tetragonal MnAg3Zn12 in P4/mmm, tetragonal / DFT (r2SCAN) / nearest neighbours (Mn–Zn) 2.68 Å / nearest neighbours (Zn–Zn) 2.68 Å / nearest neighbours (Ag–Zn) 2.74 Å
rhombohedral BaMg2(PO4)2 in R-3, rhombohedral / DFT (r2SCAN) / nearest neighbours (P–O) 1.51 Å / nearest neighbours (Mg–O) 2.05 Å / nearest neighbours (Ba–O) 2.87 Å
trigonal Cs3Bi(AsO4)2 in P-3m1, trigonal / DFT (r2SCAN) / nearest neighbours (As–O) 1.66 Å / nearest neighbours (Bi–O) 2.34 Å / nearest neighbours (Cs–O) 2.87 Å
hexagonal ordered Ba0.5Sr0.5In2 in P-6m2, hexagonal / DFT (r2SCAN) / nearest neighbours (In–In) 3.05 Å / nearest neighbours (Sr–In) 3.37 Å / nearest neighbours (Ba–In) 3.45 Å